Calculated properties

## Ta<sub>3</sub>Se<sub>2</sub> (I4/mmm)
vdW-DF3-opt2 results
energy of formation: -0.51 eV per atom

## LuSbO4 (C2/c)
r²SCAN results
energy of formation: -2.56 eV per atom

## HoAg2Ga (F-43m, no. 216)
r²SCAN results
energy of formation: -0.33 eV per atom

## rubidium fluoride (F-43m)
r²SCAN results
energy of formation: -2.75 eV per atom
observed: RbF (Fm-3m): formation enthalpy -133.23 kcal/mol (298 K)

## SrPd2As2 (I4/mmm)
GGA-PBEsol results
energy of formation: -0.80 eV per atom

## Cs2HgS2 (C2/m)
r2SCAN+rVV10 results
energy of formation: -1.02 eV per atom

## Li<sub>5</sub>NCl<sub>2</sub> (R-3m)
r2SCAN+D4 results
energy of formation: -1.30 eV per atom

## BaGa<sub>3</sub>SCl<sub>3</sub> (Pm-3m)
r2SCAN+D3 results
energy of formation: -1.09 eV per atom

## BaMg<sub>2</sub>S<sub>3</sub> (Cmc2<sub>1</sub>)
r²SCAN results
energy of formation: -1.85 eV per atom

## Sc2Mo3O12 (Pbcn)
r²SCAN results
energy of formation: -2.67 eV per atom

## NaHf<sub>2</sub>S<sub>4</sub> (P2/m)
r²SCAN results
energy of formation: -1.77 eV per atom

## Sn<sub>2</sub>SiF<sub>8</sub> (C2)
rev-vdW-DF2 results
energy of formation: -2.77 eV per atom